Task: estimate the vdW-DF-cx result for RaBaSe2 [R-3m].
Answer: volume 37.0 Å³/atom

Q: What does PBEsol give for Cs2Ga2Br3Cl3 [P1]?
A: The volume is 36.5 Å³/atom.